DFT results

With DD-r2SCANH with spin-orbit coupling, we obtain for SrCdZnO3 (Cc) an excess of the smallest direct bandgap over the fundamental bandgap at the DD-r2SCANH level of 0.00 eV.
With DD-r2SCANH with spin-orbit coupling, we obtain for Ba2HgWO6 (R-3) an excess of the smallest direct bandgap over the fundamental bandgap at the DD-r2SCANH level of 0.63 eV.
With DD-r2SCANH with spin-orbit coupling, we obtain for cubic zirconium oxysulfide an excess of the smallest direct bandgap over the fundamental bandgap at the DD-r2SCANH level of 0.73 eV.
With DD-r2SCANH with spin-orbit coupling, we obtain for molybdenum trioxide (Cc) an excess of the smallest direct bandgap over the fundamental bandgap at the DD-r2SCANH level of 0.08 eV.
With DD-r2SCANH with spin-orbit coupling, we obtain for CsSn(CO3)F (P-6m2) an excess of the smallest direct bandgap over the fundamental bandgap at the DD-r2SCANH level of 0.07 eV.
Calculations on Cs2SnS3 (Cmcm) with DD-r2SCANH with spin-orbit coupling yield an excess of the smallest direct bandgap over the fundamental bandgap at the DD-r2SCANH level of 0.01 eV.
Calculations on lithium sodium carbonate (P-62m) with DD-r2SCANH yield an excess of the smallest direct bandgap over the fundamental bandgap at the DD-r2SCANH level of 0.00 eV.
With DD-r2SCANH with spin-orbit coupling, we obtain for RbKTa2O6 (R3m) an excess of the smallest direct bandgap over the fundamental bandgap at the DD-r2SCANH level of 0.00 eV.
Calculations on Bi4Re2O13 (P21) with DD-r2SCANH with spin-orbit coupling yield an excess of the smallest direct bandgap over the fundamental bandgap at the DD-r2SCANH level of 0.02 eV.
With DD-r2SCANH with spin-orbit coupling, we obtain for K2MgSnI6 (P312) an excess of the smallest direct bandgap over the fundamental bandgap at the DD-r2SCANH level of 0.00 eV.
Calculations on CdZr(BO3)2 (R-3) with DD-r2SCANH with spin-orbit coupling yield an excess of the smallest direct bandgap over the fundamental bandgap at the DD-r2SCANH level of 0.26 eV.
Calculations on thorium nitride iodide (P4/nmm) with DD-r2SCANH with spin-orbit coupling yield an excess of the smallest direct bandgap over the fundamental bandgap at the DD-r2SCANH level of 0.00 eV.
With DD-r2SCANH with spin-orbit coupling, we obtain for SrBiO2Br (Cmcm) an excess of the smallest direct bandgap over the fundamental bandgap at the DD-r2SCANH level of 0.14 eV.
Calculations on RbTl2BS3 (P21/m) with DD-r2SCANH with spin-orbit coupling yield an excess of the smallest direct bandgap over the fundamental bandgap at the DD-r2SCANH level of 0.00 eV.
With DD-r2SCANH with spin-orbit coupling, we obtain for NaZnAs (Pnma) an excess of the smallest direct bandgap over the fundamental bandgap at the DD-r2SCANH level of 0.00 eV.
With DD-r2SCANH with spin-orbit coupling, we obtain for Bi3TeBr7 (P3m1) an excess of the smallest direct bandgap over the fundamental bandgap at the DD-r2SCANH level of 0.28 eV.